DFT results

In5AlP6 (Pm), +2% biaxial strain in the (001) plane, other dimensions held | PBE | hole conductivity effective mass (directional harmonic mean): 0.129 m0 | strain energy: 9.269 meV per atom | ⟨σ_∥⟩ (tension positive): 2.814 GPa
PbSiBr6 (#5) | PBE+D3(BJ) | hole conductivity effective mass (directional harmonic mean): 1.536 m0
GaAlYLaO6 (#146), -1.5% biaxial strain in the (0001) plane | PBE | hole conductivity effective mass (directional harmonic mean): 1.659 m0 | strain energy: 6.771 meV per atom | ⟨σ_∥⟩ (tension positive): -6.211 GPa
Ba2SeI2 (#72) | optB86b-vdW (remark: doubtful) | hole conductivity effective mass (directional harmonic mean): 1.977 m0
AlBP2 (P3m1), -2% biaxial strain in the (0001) plane | PBE | hole conductivity effective mass (directional harmonic mean): 0.436 m0
LiSbO3 (#148), on the lattice of LiBiO3 | r2SCAN | hole conductivity effective mass (directional harmonic mean): 3.623 m0
HfZrO4 (hafnium zirconium oxide) (#7), +1.6% biaxial strain in the (001) plane | SCAN | hole conductivity effective mass (directional harmonic mean): 1.649 m0
CdHgZn2S4 (cadmium mercury zinc sulfide) (#156), -2% biaxial strain in the (0001) plane | PBE | hole conductivity effective mass (directional harmonic mean): 0.311 m0 | strain energy: 6.305 meV per atom | ⟨σ_∥⟩ (tension positive): -2.110 GPa
Mo2SSe2Te (P21/m), +2.4% biaxial strain in the (001) plane | PBE+D3(BJ) | hole conductivity effective mass (directional harmonic mean): 0.880 m0 | strain energy: 13.69 meV per atom | ⟨σ_∥⟩ (tension positive): 4.389 GPa
Zn4SSe2Te (#25), -2% uniaxial strain along [100] | PBEsol (remark: doubtful) | hole conductivity effective mass (directional harmonic mean): 0.236 m0
MgLu2O4 (magnesium lutetium oxide) (#139), on the lattice of MgLa2O4 | r2SCAN+rVV10 | hole conductivity effective mass (directional harmonic mean): 1.234 m0
Ga5P2As3 (#160) | PBE | hole conductivity effective mass (directional harmonic mean): 0.090 m0
La4Zr3O12 (lanthanum zirconium oxide) (#148), -0.8% biaxial strain in the (10-10) plane | PBE | hole conductivity effective mass (directional harmonic mean): 1.170 m0 | strain energy: 1.409 meV per atom | ⟨σ_∥⟩ (tension positive): -1.823 GPa
InGa6AlN8 (indium gallium aluminum nitride) (#8), -3% uniaxial strain along [100] | LAK | hole conductivity effective mass (directional harmonic mean): 0.622 m0
Ba2FeNbO6 (barium iron niobium oxide) (#225) | r2SCAN (remark: doubtful) | hole conductivity effective mass (directional harmonic mean): 0.699 m0
SnSb2Te4, sheet | GLLB-SC | hole conductivity effective mass (directional harmonic mean): 0.186 m0